Calculated properties

formula & symmetry & case & functional & remark & result \\
\hline
Se₄Sn₅Te & C2/m, no. 12 & - & HSE06 + SOC & - & undoped Seebeck coefficient at 900 K 1 μV/K \\
Cr₃Ni₁₃ & Amm2, no. 38 & - & DFT-r2SCAN & - & μ0M 0.46 T; spin polarization at the Fermi level -45 % \\
MgNbO₆Ta & P2₁2₁2, no. 18 & - & DFT-r2SCAN & - & rms displacement of Nb along the a axis at 298 K 0.056 angstrom; rms displacement of Nb along the b axis at 298 K 0.059 angstrom; root mean square atomic displacement (Nb, ∥ c, 298 K) 0.059 angstrom; rms displacement of O along the a axis at 298 K 0.072 angstrom; rms displacement of O along the b axis at 298 K 0.075 angstrom; root mean square atomic displacement (O, ∥ c, 298 K) 0.075 angstrom \\
FeGe₃La & I4mm, no. 107 & - & DFT-r2SCAN & - & Weiss constant θ 437 K \\
HfNiPdRh & Pmmm, no. 47 & - & r2SCAN + SOC & - & magnetocrystalline anisotropy energy per unit volume 0.11 MJ/m³; magnetic anisotropy energy (MAE) 0.041 meV per magnetic atom \\
Cs₂I₄Ni & P4/mmm, no. 123 & - & r2SCAN+U+rVV10 & - & density of states effective mass for electrons 16 mₑ; effective density of states at the conduction band edge at 300 K 1.7e+21 cm^-3; gap to the next-higher conduction band in the same spin channel 0.29 eV; valence-band hole effective mass 1.8 mₑ; mdh* 4.4 mₑ; valence-band effective DOS at 300 K 2.3e+20 cm^-3 \\
defect chalcopyrite Ga₂MnS₄ & - & - & r2SCAN + SOC & - & magnetocrystalline anisotropy energy per unit volume 0.0051 MJ/m³; magnetic anisotropy energy (MAE) 0.0049 meV per magnetic atom \\
C₈H₈N₂O₄ & P-1, no. 2 & - & r2SCAN+rVV10 shifted to the HSE06 gap & - & Abbe number 6.5 \\
CaLa2IrO6 & P21/c & 193Ir Mössbauer spectrum & DFT-r2SCAN & - & Ir quadrupole splitting -5.19 mm/s; zz component of the Ir electric-field-gradient tensor in its principal axis system -33.4 ×10²¹ V/m²; EFG asymmetry parameter η at the Ir site 0.18 \\
BaH₂O₄Sn₂ & P2₁/m, no. 11 & missing H atom (VH), site multiplicity 2, Wyckoff letter e, coordinates 0.7 0.25 0.78 & r2SCAN+rVV10 with HSE06 band edges & further charges may be stable & unpaired-spin count for q = +1 0.00; unpaired-spin count for q = 0 1; unpaired-spin count for q = -1 0.00 \\
Bi2Se3 & P21/m & - & HSE06 + SOC & - & undoped Seebeck coefficient at 300 K -647 μV/K \\
HfPdPtAu & I-4m2 & 197Au Mössbauer spectrum & DFT-r2SCAN & - & Au quadrupole splitting -2.06 mm/s; zz component of the Au electric-field-gradient tensor in its principal axis system -19.4 ×10²¹ V/m²; EFG asymmetry parameter η at the Au site 0.00 \\
Co3RuAl4 & P4/mmm & - & r2SCAN + SOC & - & magnetocrystalline anisotropy energy per unit volume 0.17 MJ/m³ \\
Eu2YTaO6 & P21/c & - & r2SCAN+U & - & Néel temperature TN 4.3 K; MFA critical temperature Tc 5.0 K; Weiss constant θ 2.3 K; magnon energy bandwidth 0.48 meV; spin-wave velocity along the fastest direction 0.098 km s⁻¹ \\
As₂GeZn & P-4m2, no. 115 & conduction-band electrons & HSE06 + SOC & - & maximum PF/τ at 300 K 3.6 ×10¹⁰ W/(m K² s); maximum PF/τ at 600 K 11 ×10¹⁰ W/(m K² s); maximum PF/τ at 900 K 23 ×10¹⁰ W/(m K² s) \\
C₃Ca₄S & R3m, no. 160 & - & r2SCAN+rVV10 & - & Fermi-level density of states 0.05 per eV per atom; unenhanced Sommerfeld coefficient γ 1.04 mJ/(mol K²) \\
CoO₁₀Pa₄ & I4/m, no. 87 & - & DFT-HSE06 & - & calculated E_gap 0.16 eV \\
S₂Zr & R-3m, no. 166 & missing Zr atom (VZr) & r2SCAN+rVV10 with HSE06 band edges & - & unpaired-spin count for q = +2 0.00; unpaired-spin count for q = +1 1; unpaired-spin count for q = 0 0.00; unpaired-spin count for q = -2 0.00; unpaired-spin count for q = -4 0.00 \\
orthorhombic perovskite CaO₃Ti & - & Ca self-interstitial (Caᵢ), at the defect's most favorable μ limit & r2SCAN with HSE06 band edges & By its imaginary polar vibration the perfect crystal would distort at 0 K, and these numbers are for the undistorted form & formation energy (EF = Eg/2) 0.47 eV \\
AgAuBa₆Pd₂ & R3, no. 146 & - & DFT-r2SCAN & - & zz component of the Au electric-field-gradient tensor in its principal axis system -2.65 ×10²¹ V/m²; EFG asymmetry parameter η at the Au site 0.00; Au quadrupolar coupling magnitude 35.1 MHz; highest ν_NQR(Au) 17.5 MHz \\
delta-O₃W & - & Cl substitutional on O (ClO), 2i site at (0.22, 0.03, 1.01), under the growth conditions most favorable for the defect & r2SCAN with HSE06 band edges & further charges may be stable & formation energy E_f of the defect with charge 0 for a Fermi level at the top of the valence band 1.17 eV \\
IrNi₂Pd & R-3m, no. 166 & - & DFT-r2SCAN & - & zz component of the Ir electric-field-gradient tensor in its principal axis system 8.49 ×10²¹ V/m²; EFG asymmetry parameter η at the Ir site 0.00 \\
PdPtV & Cmcm, no. 63 & - & DFT-r2SCAN & - & zz component of the Pt electric-field-gradient tensor in its principal axis system -8.69 ×10²¹ V/m²; EFG asymmetry parameter η at the Pt site 0.25 \\
O₉ScSn₂Sr₃ & P-3m1, no. 164 & - & DFT-r2SCAN & - & Curie temperature (Tc) 56 K; spin wave stiffness parameter Dsw 236 meV Å²; exchange stiffness constant Aex 0.44 pJ/m \\